Simulation summary

We ran evGW0@r²SCAN on the point defect H_i (q = 0) in beta-KSiH3 (No. 62) (supercell of 40 atoms) and found that its calculated widest gap near the Fermi level is 2.129 eV and its calculated gap between filled and empty levels is 2.129 eV.
We ran DFT-PBEsol on ZrCu7Al5 (Cm) and found that its density of states within about 0.4 eV of the Fermi level is 0.299 states/eV per atom.